Computed values

Task: estimate the DFT (LDA) result for a neutral calcium vacancy (VCa) (next to 6 Ba and 6 Ca) in tetragonal Ba<sub>4</sub>Ca<sub>5</sub> intermetallic (I4/mmm) (27-atom supercell).
Answer: density of states N(E) averaged over approximately E<sub>F</sub> ± 0.4 eV 1.468 states/eV per atom

Task: estimate the vdW-DF2 result for a (1 1 0) slab of cubic TiFeIrGa intermetallic (F-43m) (8.4-Å-thick slab).
Answer: density of states N(E) averaged over approximately E<sub>F</sub> ± 0.2 eV 0.677 states/eV per atom, spin polarisation near the Fermi level -38.07 % and largest single-site spin moment (m<sub>max</sub>) 1.689 μ_B

Q: What does DFT-PBEsol give for a substitutional nitrogen impurity at the oxygen site (NO) (4-fold site) in orthorhombic nickel copper oxide (NiCu<sub>3</sub>O<sub>6</sub>) (Cmmm) (on 1 of 18 sublattice sites) (remark: doubtful)?
A: The ΔE<sub>sub</sub> is 2.63 eV.

Q: What does AM05 give for a substitutional bismuth impurity at the tellurium site (BiTe) in trigonal Cs<sub>2</sub>TeO<sub>3</sub> (P3) (on 1 of 6 sublattice sites)?
A: The net spin magnetization integrated over the cell is 1 μ_B and the largest single-site spin moment (m<sub>max</sub>) is 0.217 μ_B.

Q: What does TM give for a neutral Sb vacancy (site 2 of 2) in Sc4AsSb2Bi (P2/m) (32-atom cell, from the pure elements) (remark: doubtful: it includes the strain energy of another functional's geometry)?
A: The defect formation energy is 3.07 eV.

Task: estimate the DFT (LDA) result for a (101)-oriented slab of Fe<sub>3</sub>Pt<sub>2</sub>Pd intermetallic (thickness ≈ 10 Å, indexed as {301} in the underlying tetragonal cell, Ag substituted for the outermost Pt).
Answer: magnetic moment per atom 1.57 μB per atom

Q: What does DFT-PBEsol give for SnGe4Si (Cm)?
A: The lowest Γ-point phonon frequency excluding acoustic modes (imaginary reported as negative) is 58.12 1/cm.

Task: estimate the DFT-HSE06 result for hexagonal ZrCuAl intermetallic (P-6m2).
Answer: calculated band gap 0.00 eV

Q: What does DFT-PBEsol give for cubic YScAgCu intermetallic (F-43m) (remark: doubtful)?
A: The average electron speed at the Fermi level is 3.996 10⁵ m/s.

Task: estimate the DFT-r2SCAN result for a substitutional iron impurity at the ruthenium site (FeRu) in tetragonal Ta<sub>2</sub>RuPt intermetallic (I4/mmm) (on 1 of 8 sublattice sites).
Answer: density of states N(E) averaged over approximately E<sub>F</sub> ± 0.4 eV 0.702 states/eV per atom

Q: What does DFT (LDA) give for Ga4Al2P3As3 (Pm)?
A: The calculated largest gap near E<sub>F</sub> is 1.084 eV and the calculated energy gap between occupied and unoccupied states is 1.084 eV.

Q: What does r2SCAN+SOC give for Al substituting for Ga (site 1 of 3) in Ca4MgGa3 (P4/mmm) (1 in 12) (remark: doubtful: it includes the strain energy of another functional's geometry)?
A: The ΔE<sub>sub</sub> is 0.56 eV.

Task: estimate the MS-B86bl result for orthorhombic ZrTi<sub>4</sub>Pt intermetallic (Cmmm) (remark: doubtful: it includes the strain energy of another functional's geometry).
Answer: energy of mixing ΔE<sub>mix</sub> (reference states: Ti<sub>5</sub>Pt and Zr<sub>5</sub>Pt, both in space group Cmmm) 8.318 meV atom⁻¹

Q: What does DFT-PBEsol give for the neutral copper self-interstitial (Cu<sub>i</sub>) in orthorhombic barium copper oxide (BaCu<sub>2</sub>O<sub>3</sub>) (Cmmm) (36-atom supercell)?
A: The density of states N(E) averaged over approximately E<sub>F</sub> ± 0.4 eV is 0.309 states/eV per atom.

Q: What does HSE12 give for a (11-20) slab of hexagonal BaPt intermetallic (P6<sub>3</sub>/mmc) (10.0-Å-thick slab) (remark: doubtful)?
A: The WF is 2.15 eV.

Task: estimate the rMS-RPBEl result for tetragonal Sc<sub>3</sub>Pd<sub>12</sub>Al intermetallic (P4/mmm).
Answer: density of states N(E) averaged over approximately E<sub>F</sub> ± 0.4 eV 0.698 states/eV per atom

Task: estimate the DFT-HSE06 result for orthorhombic Sc<sub>3</sub>Se<sub>2</sub>S(1 0 0) surface (Immm) (3.7-Å-thick slab).
Answer: WF 3.15 eV

Measurements on ZnO (P63mc) find an electron affinity of 4.4 eV (approximate value).
Task: estimate the DFT-HSE06 result for a (1 0 0) slab of orthorhombic zinc oxide (ZnO) (Pbca) (8.2-Å-thick slab).
Answer: electron affinity 3.54 eV

Task: estimate the vdW-DF-cx result for neutral antisite platinum on the zirconium sublattice (PtZr) in monoclinic ZrPtSSe<sub>3</sub> (Pm) (24 atoms per supercell, pure elements as reference) (remark: doubtful: it includes the strain energy of another functional's geometry).
Answer: defect formation energy 3.14 eV

Task: estimate the DFT-HSE06 result for a neutral Ge-on-Sn antisite (site 1 of 6) in Sn3Ge3Si (P1) (42-atom cell) (remark: doubtful).
Answer: density of states N(E) averaged over approximately E<sub>F</sub> ± 0.4 eV 0.050 states/eV per atom

Task: estimate the DFT-PBEsol result for a substitutional zirconium impurity at the molybdenum site (ZrMo) in cubic molybdenum aluminum carbide (Mo<sub>3</sub>Al<sub>2</sub>C) (P4<sub>1</sub>32) (on 1 of 12 sublattice sites).
Answer: ΔE<sub>sub</sub> -0.91 eV

Task: estimate the DFT-r2SCAN result for a neutral Sb-on-Ni antisite (12-fold site) in MnNi5Sb (P4/mmm) (28-atom cell).
Answer: mean outward NN displacement Δr around the defect 0.074 Å and displacement d<sub>max</sub> of the most displaced host atom 0.129 Å

Q: What does DFT-r2SCAN give for the (110) surface of Ti4MoIr5 (P4/mmm) (6.1 Å film)?
A: The mean distance to the closest neighbouring atom is 2.598 Å, the extent of the slab's atomic coordinates along the surface normal is 4.615 Å and the smallest interatomic separation is 2.486 Å.

Task: estimate the rVV10 result for a sheet of GaCl (C2/m) (1 layer).
Answer: electron effective mass 0.05 m₀

Q: What does DFT-r2SCAN give for a neutral carbon vacancy (VC) (site 3 of 4) in rhombohedral hafnium zirconium carbide (Hf<sub>2</sub>Zr<sub>5</sub>C<sub>7</sub>) (R-3m) (42 atoms per supercell, pure elements as reference)?
A: The defect formation energy is 1.21 eV.

Q: What does v2-sregTM give for a (1 0 0) slab of tetragonal uranium manganese phosphide (UMn<sub>4</sub>P<sub>2</sub>) (P4<sub>2</sub>/mnm) (10.4-Å-thick slab) (remark: doubtful)?
A: The WF is 4.65 eV.

Q: What does DFT-HSE06 give for a (0 1 0) slab of monoclinic indium aluminum antimonide (InAl<sub>3</sub>Sb<sub>4</sub>) (Cm) (8.9-Å-thick slab)?
A: The calculated band gap is 1.34 eV.

Q: What does DFT-r2SCAN give for the (010) surface of Ni3Si4 (C2/m) (5.4 Å film)?
A: The mean distance to the closest neighbouring atom is 2.282 Å, the extent of the slab's atomic coordinates along the surface normal is 3.652 Å and the smallest interatomic separation is 2.243 Å.

Task: estimate the DFT-PBEsol result for a substitutional chlorine impurity at the selenium site (ClSe) (next to 2 Mo and 1 Sn) in a sheet of tin molybdenum selenide (SnMoSe<sub>4</sub>) (on 1 of 24 sublattice sites).
Answer: calculated energy gap between occupied and unoccupied states 0.000 eV

Task: estimate the DFT-PBEsol result for Ti5Mn4Co (P4/mmm).
Answer: density of states N(E) averaged over approximately E<sub>F</sub> ± 0.2 eV 0.985 states/eV per atom, spin polarisation near the Fermi level -25.25 % and largest single-site spin moment (m<sub>max</sub>) 0.814 μ_B

Task: estimate the MS-PBEl result for the (100) surface of LaPdZnGe2 (I-4m2) (8.4 Å film) (remark: doubtful: it includes the strain energy of another functional's geometry).
Answer: surface energy γ 1.22 J/m2

Measurements on undoped In2O3 (Ia-3) find a band gap of 2.8 eV (indirect).
Q: What does DFT-HSE06 give for As substituting for In (site 1 of 2) in bixbyite In2O3 (Ia-3) (1 in 16)?
A: The calculated largest gap near E<sub>F</sub> is 1.738 eV and the calculated energy gap between occupied and unoccupied states is 1.738 eV.